A Sb(i)^0 center in KCdSbCl6 (P312, trigonal) (27 atoms/cell) was studied in MS2, where its M_tot per cell equals 1 μ_B and its maximum local spin moment equals 0.300 μ_B. Within r2SCAN, a neutral Co-on-Se antisite in shandite Co3Sn2Se2 (R-3m) (28-atom cell) (remark: doubtful) is found to have a M_tot per cell of 17.02 μ_B. Within r2SCAN+D3(BJ)-ATM, a F(O) center (site 1 of 6) in TaNbO5 (C2, monoclinic) (1 of 30 replaced) is found to have a M_tot per cell of 1 μ_B and a maximum local spin moment of 0.320 μ_B. Within PBEsol, a Sc(i)^0 center in MgSc2HfO6 (R3, rhombohedral) (40 atoms/cell) (remark: doubtful: the moment doesn't fit the electron count, so bands are partly filled on this k-mesh) is found to have a M_tot per cell of 0.691 μ_B and a maximum local spin moment of 0.076 μ_B. An I(Se) center (site 4 of 5) in Hf4ZrS5Se5 (P3m1, trigonal) (1 of 15 replaced) was studied in rVV10 (remark: doubtful), where its M_tot per cell equals 0.458 μ_B and its maximum local spin moment equals 0.067 μ_B. Within PBEsol, a V(Cd)^0 center (site 1 of 2) in ordered Cd0.75Zn0.25S (Amm2, orthorhombic) (32 atoms/cell) (remark: doubtful) is found to have a M_tot per cell of 0.286 μ_B and a maximum local spin moment of 0.045 μ_B. Within optB88-vdW, a Li(i)^0 center in CaMg6ZnO8 (P4/mmm, tetragonal) (32 atoms/cell) (remark: doubtful) is found to have a M_tot per cell of 0.086 μ_B and a maximum local spin moment of 0.028 μ_B. An As(S) center in ordered BeS0.5Se0.5 (I-42d, tetragonal) (1 of 8 replaced) was studied in r2SCAN+rVV10 (remark: doubtful), where its M_tot per cell equals 0.333 μ_B and its maximum local spin moment equals 0.100 μ_B. Ni3Au (I4/mmm) was studied in HSE12s (remark: doubtful: the run may have ended in a false, metastable or unconverged electronic or spin state), where its M_tot per cell equals 16.86 μ_B and its maximum local spin moment equals 1.353 μ_B. Within N12, an Ag(Mg) center (site 1 of 3) in Mg3SeTe2 (Cc, monoclinic) (1 of 18 replaced) is found to have a M_tot per cell of 0.978 μ_B and a maximum local spin moment of 0.153 μ_B. A H(i)^0 center in Ni (nickel) (R-3m, rhombohedral) (27 atoms/cell) was studied in LDA (VWN) (remark: doubtful), where its M_tot per cell equals 16.24 μ_B. A Ru(Si) center in SiN2 (Pa-3, cubic) (1 of 16 replaced) was studied in PBEsol, where its M_tot per cell equals 2 μ_B and its maximum local spin moment equals 0.958 μ_B. Within r2SCAN+rVV10, La substituting for Ca in CaMnF6 (P312) (1 in 6) is found to have a M_tot per cell of 19 μ_B and a maximum local spin moment of 2.723 μ_B. A Cu(Be) center in Fr2BeSe2 (Ibam, orthorhombic) (1 of 6 replaced) was studied in r2SCAN, where its M_tot per cell equals 1 μ_B and its maximum local spin moment equals 0.350 μ_B. Within r2SCAN+D3(BJ)-ATM, a Te(I) center (site 3 of 3) in ordered TiBr0.5I2.5 (Amm2, orthorhombic) (1 of 20 replaced) (remark: doubtful: the run may have ended in a false, metastable or unconverged electronic or spin state) is found to have a M_tot per cell of 7 μ_B and a maximum local spin moment of 0.922 μ_B. A Ba(La) center in Sr2LaTaO6 (P21/c, monoclinic) (1 of 4 replaced) was studied in r2SCAN, where its M_tot per cell equals 1 μ_B and its maximum local spin moment equals 0.160 μ_B. Within BEEF-vdW, Zn substituting for Ga (next to 1 In, 2 S and 1 Se) in a sheet of In3Ga3SSe5 (1 in 9) is found to have a M_tot per cell of 1 μ_B and a maximum local spin moment of 0.153 μ_B. Within LAK, Nb substituting for Si in SrSiO3 (Pm-3m) (25% Nb) is found to have a M_tot per cell of 1 μ_B and a maximum local spin moment of 0.794 μ_B. Au substituting for Sn in RbSn2Cl5 (Fmmm) (1 in 8) was studied in LDA (remark: doubtful), where its M_tot per cell equals 0.117 μ_B and its maximum local spin moment equals 0.021 μ_B. A Nb(La)^0 center in Ba2LaNbO6 (P21/c, monoclinic) (40 atoms/cell) was studied in r2SCAN+rVV10 (remark: doubtful: the moment doesn't fit the electron count, so bands are partly filled on this k-mesh), where its M_tot per cell equals 0.887 μ_B and its maximum local spin moment equals 0.446 μ_B. Zn substituting for B in CrGaB2O6 (R-3) (1 in 8) was studied in PBEsol+SOC, where its M_tot per cell equals 11 μ_B, its maximum local spin moment equals 2.743 μ_B and its maximum absolute site-resolved orbital moment m_orb equals 0.036 μ_B. Within r2SCAN, a V(As)^0 center in RbAsO2 (rubidium metaarsenite) (Pbcm, orthorhombic) (32 atoms/cell) is found to have a M_tot per cell of 1 μ_B and a maximum local spin moment of 0.431 μ_B. A neutral K vacancy (site 1 of 2) in K2CaSnO4 (P2/m) (32-atom cell) was studied in PBEsol (remark: doubtful: the moment doesn't fit the electron count, so bands are partly filled on this k-mesh), where its M_tot per cell equals 0.890 μ_B and its maximum local spin moment equals 0.097 μ_B. Ge substituting for Ga in GaVO4 (Cmcm) (1 in 6) was studied in BEEF-vdW, where its M_tot per cell equals 0.999 μ_B and its maximum local spin moment equals 0.263 μ_B. P substituting for S (site 1 of 6) in Cd7ZnS8 (Amm2) (1 in 16) was studied in LDA (remark: doubtful), where its M_tot per cell equals 0.325 μ_B and its maximum local spin moment equals 0.181 μ_B. Within MS0, a Br(S) center (site 1 of 2) in Cs2Ni3S4 (P63/mmc, hexagonal) (1 of 16 replaced) is found to have a M_tot per cell of 1 μ_B and a maximum local spin moment of 0.312 μ_B. Within PBEsol, a Ta(Li) center in ferroelectric lithium metaniobate (1 of 14 replaced) (remark: doubtful: the moment doesn't fit the electron count, so bands are partly filled on this k-mesh) is found to have a M_tot per cell of 1.485 μ_B and a maximum local spin moment of 0.083 μ_B. Within PBEsol, a V(Ba)^0 center (6-fold site) in Ba2Mg2Sb2O (P63/mmc, hexagonal) (42 atoms/cell) (remark: doubtful: the moment doesn't fit the electron count, so bands are partly filled on this k-mesh) is found to have a M_tot per cell of 0.839 μ_B and a maximum local spin moment of 0.038 μ_B. A Ba(Fr) center in FrTlCl3 (R-3, rhombohedral) (1 of 6 replaced) was studied in PBEsol (remark: doubtful: the moment doesn't fit the electron count, so bands are partly filled on this k-mesh), where its M_tot per cell equals 0.556 μ_B and its maximum local spin moment equals 0.134 μ_B. Sb substituting for Se (4-fold site) in RbAgSe3 (C2/c) (1 in 18) was studied in PBEsol+D3(BJ), where its M_tot per cell equals 1 μ_B and its maximum local spin moment equals 0.549 μ_B. Within LDA, a Cd(Si) center in 3C-carborundum (F-43m, cubic) (1 of 27 replaced) (remark: doubtful: the moment doesn't fit the electron count, so bands are partly filled on this k-mesh) is found to have a M_tot per cell of 1.157 μ_B and a maximum local spin moment of 0.079 μ_B. Within r2SCAN+rVV10, Pd substituting for Cu in Cu2SiS3 (Cmc21) (1 in 12) is found to have a M_tot per cell of 1 μ_B and a maximum local spin moment of 0.415 μ_B.